Simulation summary

Within HSE, In2Al2P3As (space group P-4m2, #115) ([110] axis strained uniaxially by -1.5%) is found to have a lowest optical phonon at the zone centre (negative if imaginary) of 54.42 cm⁻¹.
MgHfN2 (space group I41/amd, #141) was studied in PET-OMat-S (machine-learned potential), where its lowest optical phonon at the zone centre (negative if imaginary) equals 130.9 cm⁻¹.
Within r2SCAN+D3(BJ), ZrSnPtSe6 (space group Cm, #8) is found to have a lowest optical phonon at the zone centre (negative if imaginary) of 52.47 cm⁻¹.
PbSi4C2Ge3 (space group Imm2, #44) was studied in HSE, where its lowest optical phonon at the zone centre (negative if imaginary) equals 54.02 cm⁻¹.
Within HSEsol, RhPt2Zn (space group Cmmm, #65) (-3% equibiaxial strain in (001)) is found to have a lowest optical phonon at the zone centre (negative if imaginary) of 81.56 cm⁻¹.
B20 NiSi (space group P213, #198) ([111] axis strained uniaxially by -2.4%) was studied in GGA-PBEsol, where its lowest optical phonon at the zone centre (negative if imaginary) equals 115.7 cm⁻¹.
alpha-AgGaO2 (space group R-3m, #166) (shear strain of +3% between the [11-20] and [0001] directions) was studied in r²SCAN, where its lowest optical phonon at the zone centre (negative if imaginary) equals 79.68 cm⁻¹.
RhCu5 (space group Cmmm) (+5.4% shear strain between [100] and [001]) was studied in GGA-PBEsol, where its lowest optical phonon at the zone centre (negative if imaginary) equals 144.4 cm⁻¹.